Computed values

beta-Si3N4, C–Ge complex (C_Si–Ge_Si), C1-symmetric defect with net charge +1 / DFT-r2SCAN / mean distance from C to 3 N neighbours (for the defect's C): 1.392 Å / net spin moment: 1 μB